Computed values

DD-PBE0 on HSE06 geometries run on wurtzite AlN in P63mc, Hf on Al's site next to Hf on Al's site, charge -1, spin 1/2, about Cs symmetry, nucleus: Al with 4 N at 1.83 to 1.91 Å, 3.01 Å from the atom with the most spin (remark: the isotropic part lacks core polarization) finished: isotropic ²⁷Al HFCC = 9.73 MHz, axial part b of the aluminum-27 hyperfine interaction (A∥ = A_iso + 2b) = 1.49 MHz
DD-PBE0 on HSE06 geometries run on sapphire (alumina), fluorine incorporated on the oxygen sublattice paired with zirconium incorporated on the aluminum sublattice, charge +1, spin 1/2, about C1 symmetry, nucleus: Al with 6 O at 1.83 to 1.98 Å, 3.56 Å from the atom with the most spin (remark: the isotropic part lacks core polarization) finished: isotropic ²⁷Al HFCC = 11.4 MHz, axial part b of the aluminum-27 hyperfine interaction (A∥ = A_iso + 2b) = 0.90 MHz
r2SCAN on HSE06 geometries run on beta-Ga2O3 in C2/m, Al on Ga's site next to Ti on Ga's site, charge 0, spin 1/2, on the Ga site with 6 O at a mean 2.00 Å and the Ga site with 6 O at a mean 2.00 Å, about C1 symmetry, nucleus: Al with 6 O at 1.87 to 2.00 Å, part of the defect, 3.04 Å from the atom with the most spin (remark: rough, as it's sensitive to the k-mesh; the isotropic part lacks core polarization) finished: isotropic ²⁷Al HFCC = 30.6 MHz, axial part b of the aluminum-27 hyperfine interaction (A∥ = A_iso + 2b) = 0.99 MHz
r2SCAN on HSE06 geometries run on C in Fd-3m, Al on C's site next to a vacancy of C, charge 0, spin 1/2, about Cs symmetry, nucleus: Al with 6 C at 1.98 to 2.06 Å, part of the defect, 2.06 Å from the atom with the most spin (remark: the isotropic part lacks core polarization) finished: isotropic ²⁷Al HFCC = -66.9 MHz, axial part b of the aluminum-27 hyperfine interaction (A∥ = A_iso + 2b) = 1.06 MHz